First-principles data

Mo((CH3)3CN)2(N(CH3)2)2 adsorbed on Mo(110) precovered with 9.1 O per nm² (1.75 nm² of surface per periodic cell) was studied in optB88-vdW//rev-vdW-DF2 (remark: the same calculation in rev-vdW-DF2 missed its lab check on clean surfaces; the layer rearranges into a higher form than its reference, and a lower one may exist), where its surface binding energy of the adsorbate, E$_{b}$ (negative if bound) equals -3.06 eV and its adsorption energy relative to that on the clean surface (positive = destabilized) equals 1.63 eV. Within RPBE-D3//r2SCAN+rVV10, AlEt3 adsorbed on α-cristobalite SiO2(101) with 2.4 OSiMe3 and 2.4 OH per nm² (coverage 0.61 per nm², intact) (remark: not checked against measurements; distant slab atoms move, so it may depend on the cell's size; one of several forms of this termination; counts from the monomer, though the vapour can be largely dimers) is found to have an adsorption energy, negative when adsorption is favourable of -0.72 eV. Zr(NEtMe)4 adsorbed on bare Ru(0001) (coverage 0.63 × 10¹⁴ cm⁻², molecular state) was studied in vdW-DF2 (remark: the same calculation in r2SCAN+rVV10 missed its lab check), where its adsorption energy, negative when adsorption is favourable equals -1.76 eV. Within rev-vdW-DF2, SiH$_{3}$Cl on Ir(111) bearing a (2×2) quarter layer of O at fcc sites (coverage 0.98 × 10¹⁴ cm⁻², molecular state) (remark: not checked against measurements; at best metastable, as a reacted form is lower in r2SCAN+rVV10) is found to have an adsorption energy, negative when adsorption is favourable of -0.59 eV. Within ωB97M-V//r2SCAN+rVV10, AlMe2Cl adsorbed on fluorinated monoclinic HfO2(001), with 7.6 bridging F per nm² (coverage 0.95 × 10¹⁴ cm⁻², molecular state) (remark: not checked against measurements; one of several forms of this termination; counts from the monomer, though the vapour can be largely dimers; the surface is metastable, as it has a lower form) is found to have an adsorption energy, negative when adsorption is favourable of -2.20 eV. Within optB88-vdW, atomic Br adsorbed on bare C54-TiSi2(001) (coverage 0.64 per nm²) (remark: not checked against measurements; the clean slab may have lower forms; the thin slab distorts; the surface is metastable, as it has a lower form; a bond of the surface opens) is found to have an adsorption energy, negative when adsorption is favourable of -3.78 eV and an adsorption energy with respect to 1/2 Br$_{2}$(g) of -2.57 eV. GaMe3 adsorbed on Si(100)-(2×1), with one OH and one H on each dimer, and every OH on the same side of the row (coverage 0.85 × 10¹⁴ cm⁻², molecular state) was studied in HSE06-D3//r2SCAN+rVV10 (remark: not checked against measurements), where its adsorption energy, negative when adsorption is favourable equals -0.89 eV. Within HSE06-D3//r2SCAN+rVV10, Sn(OtBu)4 adsorbed on hydroxylated α-Al2O3(0001), with 15.3 bridging OH per nm² (coverage 0.73 × 10¹⁴ cm⁻², molecular state) (remark: not checked against measurements) is found to have an adsorption energy, negative when adsorption is favourable of -1.09 eV.